Computed values

Formula & Case & Theory & Remark & Result \\
\hline
Sr0.5Pb0.5ZrO3/Sr0.5Ca0.5Zr0.75Sn0.25O3 on Sr0.5Ca0.5Zr0.75Sn0.25O3(001) & - & a dielectric-dependent hybrid+SOC & this method failed a lab check: barrier for electrons & electron barrier from the first layer into the second 0.808 eV \\
Fm$\bar{3}$m InTe (110)/R$\bar{3}$m RbHoO$_{2}$ (10$\bar{1}$4) stack & - & r2SCAN+rVV10 & this method failed a lab check: work of separation & work of separation 0.58 J/m² \\
P$\bar{6}$2m Pt$_{2}$Ge (10$\bar{1}$1)/P6$_{3}$/mmc La (0001) stack & - & r2SCAN+rVV10 & - & work of separation 3.80 J/m²; shortest distance across 2.77 Å; contact potential 1.75 eV \\
B in place of Si at the interface of TiC(111) on 4H-SiC(000-1) & 3.05×10¹⁴ per cm² & DFT (r2SCAN) & the reference site may not be converged; a lone dopant may differ; an idealized interface; this method failed its lab check on Si and Ge & segregation energy (from the interior of 4H-SiC) -1.61 eV \\
ScAs on CdTe(001) & - & DFT (r2SCAN) & - & interface energy -0.04 J/m² \\
2D heterostructure SnS$_{2}$/MoTe$_{2}$ & - & r2SCAN+rVV10 with HSE06 band edges & unreliable, as it has next to no gap; this method failed a lab check: barrier for holes & hole barrier from the lower sheet into the upper 2.254 eV \\
ZnO (10$\bar{1}$0) covered by Ag$_{3}$Sb & - & r2SCAN with HSE06 band edges & this method failed its lab check & electron barrier 0.19 eV; hole barrier 2.31 eV \\
hydrogen interstitial at the interface between TiN(001) and In$_{0.5}$Ga$_{0.5}$As(001) & 1.44×10¹⁴ cm⁻² & DFT (r2SCAN) & the Fermi level reaches a band edge; an idealized interface; this method failed its lab check on Si and Ge & shift of the electron barrier (doped less clean) 0.31 eV \\
F$\bar{4}$3m InAs (110)/R$\bar{3}$m RbTmS$_{2}$ (10$\bar{1}$4) heterointerface & - & r2SCAN+rVV10 with HSE06 band edges & 4f levels left out & valence offset (film less substrate) 1.11 eV; conduction offset (film less substrate) -1.78 eV \\
I4/mcm CuAl$_{2}$ (101) on an I$\bar{4}$2m Cu$_{2}$CdSnTe$_{4}$ (103) substrate & - & r2SCAN+rVV10 with HSE06 band edges & this method failed a lab check: a barrier's change between two metals on one substrate & electron barrier 0.22 eV; hole barrier 0.29 eV \\
AlAs$_{1-x}$Sb$_{x}$ (x = 0.9375)–InAs heterointerface (substrate: InAs(001)) & - & HSE06+SOC & - & electron barrier from the first layer into the second -1.364 eV; hole barrier from the first layer into the second 0.199 eV; calculated first layer's gap 1.465 eV; calculated second layer's gap 0.300 eV \\
Ir3Re on amorphous Al2O3 & - & r2SCAN with HSE06 band edges & a learned potential made the glass; doubtful & hole barrier 3.511 eV \\